Computed values

Cs₂Sr₂AsBi [P4mm, #99], neutral arsenic-site vacancy (V_{As}), 24 atoms per supercell, pure elements as reference by r²SCAN -> E_f 4.0 eV